Simulation summary

| Compound | Space group | Method | Orbital magnetic moment of vanadium with spins along c [Bohr magnetons] | V orbital magnetic moment (spin quantization axis along a) [Bohr magnetons] |
|---|---|---|---|---|
| VMn11Ga2Al2 | R-3m | r²SCAN+SOC | -0.022 | -0.021 |